GaAl2As3 in I-4m2, on the lattice of GaAl2P3 by HSE06@PBE => calculated E_g 1.86 eV
Ti2SiGe3 in C2, +1% uniaxial strain along [001], other dimensions held by SCAN => calculated E_g 0.00 eV